Calculated properties

Hf on C's site in C (Fd-3m) (charge +1, spin 1/2, about Cs symmetry, nucleus: C with 4 C at 1.51 to 1.55 Å, 2.19 Å from the atom with the most spin, mean of 2 alike) was studied in PBEsol on HSE06 geometries, where its ¹³C Fermi contact term a equals 4.50 MHz, its dipolar ¹³C hyperfine coupling constant T (A∥ = a_iso + 2T) equals 2.17 MHz and its net spin within the atom's Voronoi cell equals 0.014 electrons.

Be on Si's site next to Ga on Si's site in 4H-SiC (P63mc) (4H polytype, charge 0, spin 1/2, on the hexagonal site of Si and the hexagonal site of Si, about C1 symmetry, nucleus: C with 4 Si at 1.87 to 1.91 Å, 3.06 Å from the atom with the most spin) was studied in DD-PBE0 on HSE06 geometries (remark: not fully relaxed; probably depends on the cell's size), where its ¹³C Fermi contact term a equals 6.29 MHz, its dipolar ¹³C hyperfine coupling constant T (A∥ = a_iso + 2T) equals 6.08 MHz and its net spin within the atom's Voronoi cell equals 0.055 electrons.